| Crystal | Symmetry | System | Method | Result |
|---|---|---|---|---|
| orthorhombic Mn2NiSi3 | #19 | double counting: fixed, bands: pbesol, kelvin: 600 | PBEsol+DMFT at 600 K with a fixed double counting, paramagnetic | DMFT spectral gap in the paramagnetic state 0.0 eV; DMFT quasiparticle mass enhancement m*/mb 1.81; γ_DMFT per f.u. 24.2 mJ/(mol K²); largest long-time local moment (z component, paramagnetic DMFT) 0.89 Bohr magnetons; largest DMFT instantaneous local moment m_inst along the spin quantisation axis 2.06 Bohr magnetons |
| tetragonal LuVGe | #139 | double counting: fixed, bands: r2scan, kelvin: 600 | r2SCAN+DMFT at 600 K with a fixed double counting, paramagnetic | DMFT spectral gap in the paramagnetic state 0.0 eV; largest long-time local moment (z component, paramagnetic DMFT) 0.90 Bohr magnetons; largest DMFT instantaneous local moment m_inst along the spin quantisation axis 2.05 Bohr magnetons |